Q: What does DFT-PBE give for NaLuO2 in I41/amd (remark: doubtful)?
A: The lattice constant c is 9.979 Å.